| Crystal | Space group | System | Method | Remark | Result | observed |
|---|---|---|---|---|---|---|
| monoclinic CsCr5S8 | No. 12 | - | r2SCAN+rVV10 | not the ground state | calculated widest gap near the Fermi level 0.865 eV; calculated gap between filled and empty levels 0.865 eV | - |
| monoclinic ordered Hg0.8Zn0.2Se0.4Te0.6 | No. 8 | neutral vacant Te site (site 3 of 3), 30-atom cell | HSE06 hybrid DFT | - | calculated widest gap near the Fermi level 0.299 eV; calculated gap between filled and empty levels 0.299 eV | - |
| Rb2K2BeAs2 | - | (11-20) surface slab, about 8 Å thick (on the ordered crystal's own axes), with Mg for the outermost Be | DFT (PBEsol) | - | calculated band gap 0.3 eV | - |
| orthorhombic TiCu3Ag5 | No. 44 | - | PET-OMat-S (machine-learned potential) | - | shear modulus (Hill average) 24.64 GPa; Young's modulus (Hill average) 68.67 GPa; highest zone-centre vibration of the computed cell 222.5 cm⁻¹; energy of mixing from TiCu8 and TiAg8 in the I4/mmm structure 83.35 meV/atom; Poisson's ratio (Hill average) 0.393; longitudinal speed of sound in a polycrystal 3.922 km/s | - |
| IrBiSb | P-1 | neutral Bi-on-Sb antisite, 36-atom cell | HSE06 hybrid DFT | - | mean outward shift of the defect site's first shell of neighbours 0.056 Å; largest shift of a host atom 0.072 Å | - |
| AuSn | Pnma | - | r2SCAN+rVV10 | - | energy of formation -0.1 eV/atom | AuSn (hexagonal, P63/mmc): formation enthalpy -30.5 kJ/mol (298 K) |
| monoclinic InGa5TeS5 | No. 8 | - | PBEsol+D3(BJ) | - | calculated band gap 1.2 eV | - |
| cubic Hf6PtBi | No. 200 | neutral vacant Bi site, 32-atom cell | r2SCAN meta-GGA | - | density of states within about 0.4 eV of the Fermi level 0.864 states/eV per atom | - |
| trigonal Zn3SSe2 | No. 156 | Br-on-S substitution (site 2 of 2), 1 in 8 | DFT-LDA | - | calculated widest gap near the Fermi level 1.197 eV; calculated gap between filled and empty levels 0.000 eV | - |
| rhombohedral Cu2MoCl6 | No. 146 | two-dimensional structure, 2 layers | r2SCAN+D3(BJ) | - | cleavage energy 0.3 J/m2 | - |
| hexagonal LaZnSi | No. 194 | neutral Zn self-interstitial, 24-atom cell, from the pure elements | DFT-LDA | doubtful: it includes the strain energy of another functional's geometry | defect formation energy 0.8 eV | - |
| YPd6Ga4 | P-6m2 | Hg substituting for Ga (9-fold site), 1 in 12 | r2SCAN meta-GGA | - | density of states within about 0.4 eV of the Fermi level 0.386 states/eV per atom | - |
| monoclinic W3S5Te | No. 8 | - | rev-vdW-DF2 | - | volume 19 Å³/atom | - |
| LaRuIn4 | - | (001) film, about 15 Å thick (on the ordered crystal's own axes), with Al for the outermost In | r2SCAN meta-GGA | doubtful: the average over energy may be far from the value at the Fermi level itself, and can even change the other way | density of states within about 0.2 eV of the Fermi level 0.463 states/eV per atom | - |
| cubic LaCrF6 | No. 225 | neutral Cu interstitial, 32-atom cell, from the pure elements | HSE06 hybrid DFT | - | defect formation energy 3.4 eV | - |
| orthorhombic SRO (SrRuO3) | No. 20 | Pb-on-Sr substitution (10-fold site), 1 in 8 | HSE06 hybrid DFT | doubtful: the cells may differ in a second way, such as a distortion that only some of them made, so their differences needn't come from the stated change | density of states within about 0.4 eV of the Fermi level 0.204 states/eV per atom | - |
| cubic iron(II,III) oxide (Fe3O4) | No. 227 | - | TASK | - | density of states within about 0.4 eV of the Fermi level 0.486 states/eV per atom; spin polarisation near the Fermi level -99.98 %; largest spin moment on one atom 4.122 μB | ordered moment 3.82 μB (single crystal, for Fe, 298 K, A (tetrahedral) site, 1.2% Ti, room temperature uncertain) |
| triclinic Ir4SbAs3Te4 | No. 1 | - | r2SCAN meta-GGA | - | mean electron mass 0.83 m_e | - |
| orthorhombic ordered ZnS0.625Se0.375 | No. 25 | Al-on-Zn substitution (site 4 of 5), 1 in 16 | PET-OMat-S+D3(BJ) (machine-learned potential) | - | substitution energy 0.2 eV | - |
| tetragonal Ti2TaSn | No. 131 | - | HSE06 hybrid DFT | - | density of states within about 0.4 eV of the Fermi level 1.120 states/eV per atom | - |
| A15 Nb3Pt | Pm-3n | Ca substituting for Pt, 1 in 8 | r2SCAN+SOC | - | substitution energy 5.1 eV | - |
| trigonal YGaI | No. 164 | two-dimensional structure, 1 layer | optB88-vdW | - | ionization energy 4.1 eV | - |
| rhombohedral Hf4Zr3Ti3CuRh | No. 160 | - | WC | - | density of states within about 0.4 eV of the Fermi level 1.223 states/eV per atom | - |
| hexagonal chromium dinitride (CrN2) | No. 194 | W-on-Cr substitution, 1 in 18 | r2SCAN meta-GGA | - | lattice constant a 2.728 Å; lattice constant c 7.346 Å; mean distance from the doped site to its 6 nearest neighbours 2.018 Å; change in volume per atom 1.411 % | - |